Simulation summary

- Ag2SnSe2S in Cmc2_1, electrons: r2SCAN+SOC (remark: The undoped crystal's own electrons and holes change the coefficient by 10 μV/K or more up to 10¹⁸ per cm³ at 600 K and up to 10¹⁹ at 900 K, and the second set's often at heavier doping and lower temperature too. Those values hang on the gap, and on giving electrons and holes the same relaxation time. r2SCAN usually makes a gap too narrow. HSE06 gives these bands a gap of 0.80 eV) Seebeck coefficient at 300 K and a carrier concentration of 1e+18 cm⁻³ -180 uV/K, Seebeck coefficient at 300 K and a carrier concentration of 1e+19 cm⁻³ -63 uV/K, Seebeck coefficient at 300 K and a carrier concentration of 1e+20 cm⁻³ -22 uV/K